Calculated properties

At the DFT (PBEsol) level, HfZrW2O8 (C222) shows a density of 8.484 g cm⁻³, an average nearest-neighbor distance of 2.004 Å, a lattice parameter along the a axis of 5.670 Å, a unit-cell edge length b of 9.304 Å, a c of 5.679 Å and an avg. NN distance at the W site (6 neighbors) of 2.026 Å.
At the PBE+D3(BJ) level, HfSeTe (P2/m, monoclinic) (uniaxial [100] strain of +2.4%, laterally clamped) shows an average nearest-neighbor distance of 2.738 Å, a shortest Te–X distance (X in the first shell) of 2.871 Å and a first-shell Te bond distance (max.) of 2.873 Å.
At the WC level, AlPtCo (P3m1, trigonal) shows a total magnetic moment per atom of 0.16 μ_B/atom.
At the r2SCAN meta-GGA level, FeMnAs (P4/nmm, tetragonal) shows a calculated energy band gap of 0.00 eV.